DFT results

Task: estimate the HSE06 result for O on N's site next to a vacancy of B in h-BN (space group P63/mmc) (at the measured lattice, charge -1, spin 1/2, about C2v symmetry, nucleus: B with 3 N at 1.39 to 1.47 Å, 1.39 Å from the atom with the most spin, mean of 2 alike) (remark: in a test radical the isotropic part was over 25% off the all-electron value).
Answer: smallest-magnitude ¹¹B A-tensor principal component -1.75 MHz, boron-11 HFC principal value (second largest in magnitude) -9.83 MHz, largest-magnitude principal value of the ¹¹B hyperfine tensor -13.6 MHz and core-polarization contribution to the ¹¹B isotropic hyperfine coupling constant 1.69 MHz